DFT results

compound  symmetry  system  functional  remark  result
AlI3 adsorbed on Al/Ir-terminated IrAl(110) precovered with 2.9 CH2CHCH2 per nm²  -  1.02 nm² cell  optB88-vdW//rev-vdW-DF2  the same calculation in rev-vdW-DF2 missed its lab check on clean surfaces  adsorption energy ΔE_ads (exothermic negative) -2.56 eV
bare (111)-oriented aluminum surface  -  reacted W(CO)6 (split into C6O5W (on Al) and O (on Al)), coverage 0.91 per nm²  r²SCAN on r²SCAN+rVV10 geometries  other products may be lower  surface work function in the presence of the adsorbate 5.00 eV
indium gallium oxide (amorphous, 1 In per 5 Ga)  -  O atom (bonded to 1 In and 2 Ga; 3.06 Å from the defect) at an O vacancy holding two H (charge +2; as one H on metal and a hydroxyl; the missing O was bonded to 3 Ga; nearest metals Ga at 1.8 Å, Ga at 2.1 Å, Ga at 2.1 Å, Ga at 3.1 Å and Ga at 3.6 Å)  LAK on r²SCAN geometries  such values missed their lab check; a learned potential made the glass  oxygen-17 quadrupolar coupling C_Q 5.10 MHz
(0001)-oriented β-Si₃N₄ with 6.0 OH and 6.0 NH surface species per nm²  -  gain peak (mostly the antisymmetric C-H stretch of CH3 bonded to N) in the infrared difference spectrum (after less before, reacting groups only, field normal to the surface, 20 cm-1 line width) of the step O-H* + Hf(NMe2)4 → O-Hf(NMe2)3* + HNMe2, 1.5 nm² cell  r²SCAN+rVV10  not checked against measurements; the product may have lower forms  IR intensity gained per cell (single-line equivalent at equal height) 110 km/mol
LiF  Fm3̄m  cleavage along the (111) plane, cut between atomic planes 1.15 Å apart, with Li outermost on one side and F on the other  r²SCAN  not checked against measurements  critical cleavage stress σ_c for rigid separation 47.5 GPa; separation δ at maximum traction 1.05 Å
rutile TiO₂  -  Pd substitutional on Ti (PdTi), charge -2, spin 1, about D2h symmetry, nucleus: Ti with 6 O at 1.86 to 2.01 Å, 2.93 Å from the atom with the most spin, mean of 2 alike  PBEsol on HSE06 geometries  hardly checked against measurements for such a metal; the orbital term is left out, and may be large  ⁴⁷Ti anisotropic hyperfine coupling b (A∥ = a + 2b) 0.17 MHz
monoclinic HfO2  P21/c  Lu on Hf's site next to Lu on Hf's site, net spin 1 μB at charge +1 and 0 μB at charge 0  HISS + one-dimensional multiphonon theory with HSE06 coupling  the host also self-traps holes; from an extrapolated curve; near or past the s-wave limit, so it only shows fast capture; such values missed their lab check badly, and real capture can be far faster  direct multiphonon hole capture cross-section at 300 K, charge state 0 2.9e-14 cm²
CHCHCCHCH adsorbed on Rh(100)  -  -  RPBE//rev-vdW-DF2  the same calculation in rev-vdW-DF2 missed its lab check  reaction energy of formation from gaseous CH₄ and gaseous H₂ 5.75 eV
bare (0001)-oriented cobalt surface  -  surface Co atom (bonded to 9 Co, and to O of the adsorbate; 0.1 Å above the adsorbate-free surface's top heavy atom) beside intact adsorbed tricarbonyl(1,3-cyclohexadiene)ruthenium, coverage 1.19 per nm²  RPBE ΔSCF on r²SCAN+rVV10 geometries  its lab check passed, but had no case like this; its calibration, in a metal, may not carry over; about the mean of a spin-split line  Co 2p3/2 BE (vs. E_F, one-point calibration to experiment) 778.05 eV
single Pt atom adsorbed on the Ti(0001) surface at a biaxial tensile strain of 1.5%  -  -  GGA-PBEsol  -  d(ad–Ti), shortest, most stable site 2.45 Å; z_ad − z_top(clean) at the lowest-energy site 1.71 Å; magnitude of the adatom's Hirshfeld magnetic moment (spin only) at the lowest-energy site 0.00 μB
(101) surface of α-cristobalite SiO₂ with 4.9 Q³ silanols per nm²  -  reaction O-NbF4* + H2O → O-NbF3(OH)* + HF (co-reactant's ligand exchange; following O-H* + NbF5 → O-NbF4* + HF; the grafted Nb is bonded to one O and one OH of the surface), 1.63 nm² cell  transition-state theory on rev-vdW-DF2//r²SCAN+rVV10  r2SCAN+rVV10 missed its lab check on barriers; the products lie above the transition state  log10(k/s⁻¹) from the adsorbed state at 400 °C 6.0
a-InGaZnO (In:Ga:Zn = 3:1:1)  -  O atom (bonded to 4 In; 3.06 Å from the defect) at interstitial H (charge -1; as a hydroxyl; nearest metals Ga at 2.5 Å, In at 2.6 Å, In at 2.6 Å, Ga at 2.6 Å and In at 3.1 Å)  r²SCAN  not checked against measurements; a learned potential made the glass; metals trap two of the electrons, and in HSE06 such forms are almost never as stable as charge +1; without the cell's charged background, about 0.2 eV higher per unit of positive charge; with the core hole its sign may differ  initial-state oxygen 1s core-electron binding energy minus its mean value in the film without defects 0.28 eV; O 1s binding energy shift without final-state effects, relative to the same atom in the absence of the defect 0.16 eV